When an MFM capacitor at V = 0 (film: Pca21 ZrO2 (001), both electrodes: Mo (110)) (8 cation planes thick, bcc Mo strained to fit the film, abrupt single-domain model, polarization counted from cubic fluorite, with 1/2 O added for each outermost cation at its top interface, polarized away from the top interface) is calculated with LDA on r2SCAN+rVV10 geometries (remark: not checked against measurements), the out-of-plane E-field in the film (negative if depolarizing) is 1.1 MV/cm.
When the reaction N (adatom) + P (top layer) → N (top layer) + P (adatom) (incorporation of an adatom) on unpassivated clean GaP(110) surface (1.25 nm² supercell) is calculated with r2SCAN+rVV10 (remark: not checked against measurements; includes a rearrangement of the surface), the ΔE_inc (negative if favourable) is -0.26 eV.
We ran r2SCAN on HSE06 geometries on the point defect Y_Sn in tetragonal rutile SnO2 (charge 0, spin 1/2, about Cs symmetry, nucleus: Sn with 6 O at 2.06 to 2.08 Å, 4.74 Å from the atom with the most spin, mean of 2 alike) and found that its Voronoi spin population of the atom is -0.001 electrons.
When the aqueous cleavage of the Si-H bond of Si(OSiH3)2(SiH3)-H (a cluster model of silicon's native oxide) by HF with H3O⁺ (3 further explicit waters, etchant at 1 mol/L, its parts already together, associative path) is calculated with r2SCAN-D4/SMD//B3LYP-D4 (remark: this method missed its lab check), the Gibbs energy change ΔG for forming the prereaction complex from the separated reactants at 25 °C is 39.3 kJ mol⁻¹, the G(TS1) − ΣG(isolated reactants) at 25 °C (Si–F bond formation and 2 H transfers) is 67.4 kJ mol⁻¹, the free energy of the adduct intermediate relative to the isolated reactants at 25 °C is 63.3 kJ mol⁻¹, the G_rel of the second TS (Si–H bond rupture with H transfer, 25 °C, zero at the isolated reactants) is 67.2 kJ mol⁻¹ and the relative Gibbs energy of the post-reaction complex (25 °C, separated reactants as zero) is -77.8 kJ mol⁻¹.